{"compound": "isolated Ag adatom on the bare GaAs(110) surface", "method": "transition-state theory on HSE06//r2SCAN+rVV10 with r2SCAN+rVV10's prefactor", "remark": "the same calculation in r2SCAN+rVV10 missed its lab check on barriers; the prefactor is assumed, and may be tenfold off", "rate per path of hopping in the easiest direction (25 °C) [s⁻¹]": 1.2e+07, "rate per path of hopping in the easiest direction (100 °C) [s⁻¹]": 1.2e+08, "rate per path of hopping in the easiest direction (250 °C) [s⁻¹]": 1.7e+09, "rate per path of hopping in the easiest direction (400 °C) [s⁻¹]": 7.6e+09}
{"compound": "a-GaZnO (Ga:Zn = 2:1)", "system": "O atom (bonded to 2 Ga and 1 Zn; 1.65 Å from the defect) at interstitial H (charge -1; as a hydroxyl; nearest metals Ga at 2.5 Å, Zn at 2.5 Å, Ga at 2.5 Å, Ga at 2.7 Å and Ga at 2.8 Å)", "method": "HSE06 on r2SCAN geometries", "remark": "such values missed their lab check; a learned potential made the glass; metals trap two of the electrons", "quadrupole coupling C_Q of ¹⁷O [MHz]": -4.46}
{"compound": "4H-SiC(000-1) surface with every top C atom bearing one H, once 4.1 HCl/nm² have been adsorbed", "system": "A = 0.98 nm² per surface cell", "method": "r2SCAN+rVV10", "remark": "a rebuilt layer, which a real surface needn't reach; from a provisional projection; on the hexagonally stacked one of this polytype's two terraces", "mean ICOHP of the intact back bonds to C before the modification (lifted surface Si bonded to 3 Cl of the added atoms) [eV]": -7.27, "mean ICOHP of the intact back bonds to C after the modification (lifted surface Si bonded to 3 Cl of the added atoms) [eV]": -7.29}
{"compound": "ordered Hf0.5Zr0.5O2", "space_group": "#7", "system": "nearest-neighbor Sr_{Hf}–Y_{Hf} pair, ordered alloy, ground-state structure in each charge state", "method": "HSE06 hybrid DFT", "remark": "not checked against measurements", "relaxation volume (charge -1, Fermi level at the valence band top) [Å³]": 20.5, "relaxation volume (charge -1, Fermi level at the conduction band bottom) [Å³]": 18.8, "slope of the formation energy with tensile biaxial strain in the (001) plane (charge -1, Fermi level at the valence band top) [meV/%]": -314, "slope of the formation energy with tensile strain under uniaxial stress along [100] (charge -1, Fermi level at the valence band top) [meV/%]": -103}
{"compound": "amorphous phase of HfSiO4", "system": "reaction Si-O + CH3OH → Si-OCH3 + H-O of one molecule with one Si-O bond, 3-bond average, typical sites", "method": "PBE0-D3(BJ) on r2SCAN+rVV10 geometries", "remark": "barely checked against measurements; a learned potential made the glass; probably about 0.2 eV too low, to judge by coupled cluster on molecules; the search is unsure in glasses with a metal; at some sites the attacked bond doesn't fully break; at some sites a higher saddle may lie on the way; at some sites it includes the molecule's move from another atom, where it may react more easily", "activation barrier (from the molecule's lowest state beside the bond) [eV]": 1.62}
{"compound": "amorphous In-Ga-Zn oxide (In:Ga:Zn = 1:1:4)", "system": "O atom (bonded to 4 Zn; 3.26 Å from the defect) at an O vacancy with one H 2.9 Å away (charge -1; as H on metal; the missing O was bonded to 4 Zn; the metals nearest to the vacant site are Zn at 1.1 Å, Zn at 1.6 Å, Zn at 2.2 Å, Zn at 3.2 Å and Zn at 3.3 Å)", "method": "r2SCAN meta-GGA", "remark": "not checked against measurements; a learned potential made the glass; metals trap two of the electrons, and in HSE06 such forms are almost never as stable as charge +1; includes a lasting rearrangement of the glass; without the cell's charged background, about 0.2 eV higher per unit of positive charge; with the core hole its sign may differ", "initial-state O 1s binding-energy shift (relative to its element's mean in the defect-free film) [eV]": 0.26, "initial-state O 1s binding-energy shift (relative to the same atom without the defect) [eV]": -0.02}
{"compound": "monoclinic HfO2", "system": "nearest-neighbor Sn_{Hf}–Y_{Hf} pair, charge +1, spin 1, about C1 symmetry, nucleus: O with 3 Hf at 2.05 to 2.21 Å, 2.59 Å from the atom with the most spin", "method": "HSE06 hybrid DFT", "principal ¹⁷O hyperfine value (smallest in size) [MHz]": -0.23, "principal ¹⁷O hyperfine value (middle in size) [MHz]": -0.53, "principal ¹⁷O hyperfine value (largest in size) [MHz]": -25.7, "core-polarization part of the isotropic ¹⁷O hyperfine coupling [MHz]": 7.16}
{"compound": "hydroxylated α-Al2O3(0001) termination with 15.3 μ-OH/nm²", "system": "N atom (in a molecule with no bond to the surface; bonded to 2 C and Ta; N-C 1.45 Å, N-Ta 1.98 Å) of intact adsorbed Ta(NMe2)5, adsorbed at a surface density of 0.73 × 10¹⁴ per cm²", "method": "HSE06 ΔSCF on r2SCAN+rVV10 geometries", "remark": "not checked against measurements", "core-level N 1s binding-energy shift (relative to N bonded to 2 C and Ta in gaseous Ta(NMe2)5, 1.45, 1.45 and 1.98 Å from its heavy neighbours) [eV]": -0.59}
{"compound": "decomposition of SiH4* to SiH3* + H* over silicon-terminated tetragonal MoSi2(112) with preadsorbed iodine (6.5 atoms/nm²)", "system": "lateral cell area: 1.24 nm²", "method": "r2SCAN+rVV10//rev-vdW-DF2", "remark": "the same calculation in rev-vdW-DF2 missed its lab check on clean surfaces' barriers; the surface itself rearranges; the layer rearranges into a lower form than its reference; the layer has a lower arrangement that the search missed", "reverse activation barrier from the separately adsorbed products [eV]": 1.06}
{"compound": "orthorhombic NiSi", "space_group": "#62", "system": "Nb_{Ni} defect, chemical potentials bounded by the elemental phases or spontaneous vacancy formation, competing compounds not considered", "method": "RPBE on r2SCAN geometries", "remark": "not checked against measurements", "solution energy (Ni-rich, Nb from bulk Nb) [eV]": 1.65, "solution energy (Si-rich, Nb from bulk Nb) [eV]": 0.73}
{"compound": "c-Si", "system": "nearest-neighbor B_{Si}–Se_{Si} pair, charge 0, spin 1/2, about Cs symmetry, nucleus: Si with 4 Si at 2.36 to 2.37 Å, 8.09 Å from the atom with the most spin", "method": "r2SCAN on HSE06 geometries", "remark": "probably depends on the cell's size", "net spin on the atom (in its Voronoi cell) [electrons]": 0.006}
{"compound": "a-GaZnO (Ga:Zn = 5:1)", "system": "O atom (bonded to 3 Ga; 3.79 Å from the defect) at an O vacancy holding one H (charge +1; as H on metal; the missing O was bonded to 3 Ga; nearest metals Ga at 1.8 Å, Ga at 1.8 Å, Ga at 2.0 Å, Zn at 2.9 Å and Ga at 3.0 Å)", "method": "r2SCAN meta-GGA", "remark": "not checked against measurements; a learned potential made the glass; without the cell's charged background, about 0.2 eV higher per unit of positive charge; with the core hole its sign may differ", "initial-state O 1s binding-energy shift (relative to its element's mean in the defect-free film) [eV]": 0.13, "initial-state O 1s binding-energy shift (relative to the same atom without the defect) [eV]": 0.14}
{"compound": "molybdenum at the coincidence-lattice interface between the (111) face of Cu and the (0001) face of Ru", "system": "one solute per 0.72 nm² of interface, lattice-matched at 13:12 surface cells with a 16.1° twist, mismatch strain of -2.7% and -2.7% taken up by Ru", "method": "RPBE", "remark": "not checked against measurements; an idealized interface, with no sites tried inside the Ru", "segregation energy from a substitutional site in bulk Cu (negative if bound) (most stable site) [eV]": -1.25}
{"compound": "α-Si3N4", "system": "Mn_{i} defect", "method": "HSE06 hybrid DFT", "remark": "a lower state may be missing; a charge may not be stable; the carriers may be the host's own; a further charge may be stable; this method missed its lab check", "lowest stable charge [e]": -4}
{"compound": "a-InGaO (In:Ga = 1:5)", "system": "O atom (bonded to 3 Ga; 3.27 Å from the defect) at interstitial H (charge +1; as a hydroxyl; nearest metals Ga at 2.4 Å, Ga at 2.5 Å, In at 2.5 Å, Ga at 2.7 Å and Ga at 3.3 Å)", "method": "r2SCAN meta-GGA", "remark": "not checked against measurements; a learned potential made the glass; without the cell's charged background, about 0.2 eV higher per unit of positive charge; with the core hole its sign may differ", "initial-state O 1s binding-energy shift (relative to its element's mean in the defect-free film) [eV]": -0.09, "initial-state O 1s binding-energy shift (relative to the same atom without the defect) [eV]": 0.06}
{"compound": "free-standing Hf0.5Zr0.5O2 slab (parent phase: tetragonal P42/nmc, orientation: (101), cation layers: 6)", "system": "(hkl) relative to a 3.6 Å × 3.6 Å × 5.2 Å cell, planes alternately Hf and Zr, adsorbate-free, 1 Be on Hf sites with 1 V_O per 45 Å² cell, dopants in the first cation layer", "method": "LDA on r2SCAN+rVV10 geometries", "remark": "the same calculation in r2SCAN+rVV10 missed its lab check; the doped film is only metastable; the doped film is only metastable with the dopants in the middle; includes a rearrangement of a face with the dopants in the middle", "segregation energy from the film's middle (negative if favorable) [eV per Be]": -1.536}
{"compound": "nitrogen on the oxygen site near the interface of a-Al2O3 on a-InGa3Zn2O8", "system": "layer: amorphous Al2O3, distance from interface 1: 1.8 Å, bonded atoms: 2 Al + 1 Ga", "method": "HSE06 hybrid DFT", "remark": "one site in one model; a metastable level; includes a wider rearrangement of the stack; this method missed its lab check", "transition level above valence band of amorphous InGa3Zn2O8 (+2/0) [eV]": 1.88}
{"compound": "(2×2)-O/Ru(0001) (0.25 ML, hcp hollow)", "system": "F atom (in F5W; bonded to W; F-W 1.83 Å; one of 2 alike) of the adsorbed product of the step WF6 → WF5* + F*, adsorbed at a surface density of 0.99 × 10¹⁴ per cm²", "method": "PBEsol ΔSCF on r2SCAN+rVV10 geometries", "remark": "its lab check passed, but had no case like this; the product may have lower forms", "core-level F 1s binding energy (from the Fermi level, calibrated to one measured line) [eV]": 684.90}
{"compound": "gaseous thionyl chloride (SOCl2)", "system": "S atom (bonded to O and 2 Cl), isolated molecule", "method": "all-electron r2SCAN ΔSCF on r2SCAN+rVV10 geometries", "core-level S 2p3/2 binding-energy shift (relative to S bonded to 2 H in gaseous H2S) [eV]": 4.00}
{"compound": "product complex of the gas-phase ligand exchange PtH(CH3)(cod) + AlH3 → PtH2(cod) + AlH2(CH3)", "system": "singlet; cod: 1,5-cyclooctadiene", "method": "ωB97X-D3(BJ)", "Al-C distance (bond that the reaction forms) [Å]": 1.96, "Al-C Mayer bond order (bond that the reaction forms)": 1.08}
{"compound": "amorphous phase of LaAlO3", "system": "reaction Al-O + H2O → Al-OH + H-O of one molecule with one Al-O bond, for one 1.75 Å bond taken as typical, with O (coordinated to 2 Al and 2 La, at 85°, 121° and 126° to the bond) displaced from the attacked Al (4-fold coordinated by O)", "method": "PBE0-D3(BJ) on r2SCAN+rVV10 geometries", "remark": "not checked against measurements; a learned potential made the glass; other bonds change too; the search is unsure in glasses with a metal", "energy of the molecule beside the bond before it reacts (relative to the free gas and the empty glass) [eV]": 0.42}
{"compound": "gas-phase dissociative ionization e⁻ + MnCp(CO)(PF3) → Mn(CO)(PF3)⁺ + Cp + 2 e⁻", "method": "ωB97M-V//ωB97X-D3(BJ)", "remark": "not checked against measurements; a ground state's spin is unsure", "thermochemical threshold energy at 0 K [eV]": 10.04}
{"compound": "interstitial H near the interface of SiO2 on GaN(1-100)", "system": "2.1 Å into the amorphous SiO2 from interface 1, bonded to 1 O at charge +1, bonded to 1 Ga at charge -1", "method": "HISS", "remark": "one site in one model; a metastable level in HSE06; the H stays a proton, with its electrons on the stack's own atoms; the same calculation in HSE06 missed its lab check", "transition level above valence band of GaN (+1/0) [eV]": 3.95}
{"compound": "thermal atomic layer deposition of ZrAl3 on the Al-terminated D0₂₃ ZrAl3(110) surface from ZrCl4 followed by Al(CH3)3", "system": "doses: 10 Pa for 2 s then 100 Pa for 10 s, with 5 s purges", "method": "a mean-field microkinetic model on rev-vdW-DF2 (worse than guessing on published processes)", "remark": "this model missed its lab check; saturation is unsure, as dense layers rebuild the surface; the cycles deposit an excess of the co-reactant's metal, with solid C favoured; the co-reactant alone keeps depositing its own metal", "net Al growth per cycle (400 °C) [atoms/nm²]": 3.9, "net Zr growth per cycle (400 °C) [atoms/nm²]": 0.00}